Calculated properties

When the Ni$_{2}$PdSb$_{4}$(001) surface [C2/m] (10.6 Å thick) is calculated with GGA-PBEsol, the work function Φ is 4.58 eV.
When the rock-salt SSc(001) surface (12.9 Å thick) is calculated with GGA-PBE, the work function Φ is 2.83 eV.
We ran GGA-PBEsol on a slab model of the (11$\bar{2}$0) surface of NNb (around 8 angstroms thick, outermost niobium swapped out for tantalum) and found that its work function Φ is 4.24 eV.
When a two-dimensional crystal of HfSTe [P6$_{3}$mc] (layer count 3) is calculated with GGA-PBE (remark: doubtful), the work function Φ is 5.16 eV.